Q: What does DFT (LDA) give for Ba8Cu5AuZn2 [Fmm2]?
A: The average DOS within approximately ±0.4 eV of the Fermi level is 0.768 states/eV per atom.

Q: What does DFT-HSE06 give for a neutral missing chlorine atom in AgCl$_6$Fr$_2$In [Fm$\bar{3}$m] (40-atom cell)?
A: The computed max. energy gap near E$_F$ is 1.318 eV, the computed ε(lowest unoccupied) − ε(highest occupied) is 0.192 eV and the largest on-site spin moment is 0.356 μ_B.

In experiments on O5V2 (Pmmn), the band gap is 2.1 eV.
Task: estimate the LC-ωPBE result for B-O$_5$V$_2$.
Answer: computed max. energy gap near E$_F$ 8.248 eV and computed ε(lowest unoccupied) − ε(highest occupied) 8.248 eV

Q: What does DFT-r2SCAN give for Ag$_3$CuS$_8$Si$_2$Zn$_2$ [P1]?
A: The average electron effective mass is 0.23 mₑ.

Q: What does r2SCAN+D3(BJ) give for ordered ZnSn$_{0.5}$Ge$_{0.5}$As$_2$(100) [I$\bar{4}$] (11.5 Å film)?
A: The E$_{surf}$ is 1.05 J m-2.

Task: estimate the DFT-r2SCAN result for Zn substituting for Al in Zr2VAl3 [R-3m] (1 in 12).
Answer: average DOS within approximately ±0.4 eV of the Fermi level 0.823 states/eV per atom

Task: estimate the DFT-r2SCAN result for germanium substituting for silicon in Ir$_4$Mg$_2$Si$_4$Sr [I$\bar{4}$2m] (1 in 12).
Answer: average DOS within approximately ±0.4 eV of the Fermi level 0.365 states/eV per atom

Q: What does MS-B86bl give for a neutral missing selenium atom (site 2 of 6) in Hf$_4$PtSe$_6$Te$_4$ [P3m1] (45-atom cell, from the pure elements) (remark: doubtful: it includes the strain energy of another functional's geometry)?
A: The formation energy is 3.18 eV.